Calculated properties

| compound | case | functional | remark | result |
|---|---|---|---|---|
| V_Ga near the interface of pseudomorphic Al$_{0.5}$Ga$_{0.5}$N on GaN(0001) | 6.2 Å into the GaN from interface 1, the Ga face, (0001), of GaN against Al0.5Ga0.5N, at a site bonded to 4 N | r2SCAN | one site in one model; the defect moves or rebonds away from this site; a broken-symmetry spin state; the same calculation in HSE06 missed its lab check | effective correlation energy U for defect charge q = +2 -0.37 eV; effective correlation energy U for defect charge q = +1 0.07 eV |
| amorphous In-Ga-Zn oxide (In:Ga:Zn = 3:2:1) | metal with a share of the trapped electrons at an O vacancy (charge 0) | LAK ΔSCF on r²SCAN geometries | not checked against measurements; a learned potential made the glass; some sites may ionize in a larger cell; some sites aren't minima in HSE06; some sites include a lasting rearrangement of the glass | ΔE$_B$(In 3d) relative to the In average in the defect-free film (mean of 28 sites where the atom is In) -0.39 eV; ΔE$_B$(In 3d) relative to the In average in the defect-free film (minimum of 28 In sites) -1.03 eV; XPS binding-energy shift of In 3d from the indium average in the defect-free film (highest value among 28 sites where the probed atom is In) 0.28 eV; 1σ spread of the In 3d core-level binding-energy shift over 28 sites where that atom is In 0.29 eV; mean In 3d core-level binding-energy shift over the 5 sites bonded to 3 O (relative to the In mean in the defect-free film) -0.34 eV; mean In 3d core-level binding-energy shift over the 14 sites bonded to 4 O (relative to the In mean in the defect-free film) -0.41 eV |
| amorphous In-Ga-O with In:Ga = 1:5 | Ga atom (bonded to 4 O; to 5 O without the defect; 2.24 Å from the defect) at an O vacancy (charge +2; the missing O was bonded to 3 Ga; nearest metals Ga at 2.2 Å, Ga at 2.3 Å, Ga at 2.3 Å, Ga at 3.4 Å and In at 3.4 Å) | r2SCAN | such values missed their lab check; a learned potential made the glass | ⁷¹Ga quadrupole coupling constant (C_Q) 17.1 MHz; EFG asymmetry parameter η 0.71 |
| amorphous In-Ga oxide (In:Ga = 1:1) | O atom (bonded to 1 In and 3 Ga; 3.38 Å from the defect) at an O vacancy holding two H (charge 0; as two H on metals; the missing O was bonded to 3 In and 1 Ga; nearest metals In at 1.9 Å, In at 2.1 Å, Ga at 2.4 Å, In at 2.5 Å and In at 3.9 Å) | r2SCAN | such values missed their lab check; a learned potential made the glass | nuclear quadrupole coupling constant C_Q of ¹⁷O 3.47 MHz; EFG asymmetry parameter η 0.39 |
| a shorted capacitor of tetragonal (P4mm) PbTiO3 (001) between Co-ended CoAl(001) electrodes | 16 cation planes thick, ending in TiO2 below and PbO above, CsCl-type CoAl strained to fit the film, abrupt single-domain model, polarized away from the top interface, planes counted from the interface that the polarization points away from | r²SCAN+rVV10 | not checked against measurements | Fermi-level density of states of cation layer 7 6e-05 per eV per cation; Fermi-level density of states of cation layer 8 0.0011 per eV per cation; Fermi-level density of states of cation layer 9 0.00039 per eV per cation; Fermi-level density of states of cation layer 10 0.034 per eV per cation; Fermi-level density of states of cation layer 11 0.0018 per eV per cation; Fermi-level density of states of cation layer 12 0.20 per eV per cation |
| amorphous HfO$_2$ surface with OH at an areal density of 6.7 nm⁻² | C atom (in C6H18N3Zr; bonded to 3 H and N; one of 6 alike) of the adsorbed product of the step O-H* + Zr(NMe2)4 → O-Zr(NMe2)3* + HNMe2, coverage 0.84 per nm² | HSE06 ΔSCF on r²SCAN+rVV10 geometries | its lab check passed, but had no case like this; one small patch, and a learned potential made the glass; the product may have lower forms | C 1s core-level binding energy (CLBE, from the surface's pre-adsorption vacuum level, aligned to one measured peak) 289.67 eV |
| gas-phase ligand exchange between BBr$_3$ and BCl$_3$ to form BBr$_2$Cl and BBrCl$_2$ | - | ωB97M-V//ωB97X-D3(BJ) | not checked against measurements | enthalpy of the singlet transition state for step 2 of 2 relative to the separated reactants at 298 K 58.4 kJ/mol |
| gas-phase abstraction Sc(acac)3 + OH → Sc(CH3C(O)CHC(CH2)O)(acac)2 + H2O | acac: acetylacetonate | ωB97M-V//ωB97X-D3(BJ) | this method missed its lab check on transition metals' reaction enthalpies | ΔH$_r$(T = 298 K) -95.0 kJ/mol; Gibbs free energy of reaction at 100 °C and 1 bar -101.9 kJ/mol; Gibbs free energy of reaction at 200 °C and 1 bar -104.0 kJ/mol; Gibbs free energy of reaction at 300 °C and 1 bar -106.2 kJ/mol; Gibbs free energy of reaction at 400 °C and 1 bar -108.4 kJ/mol |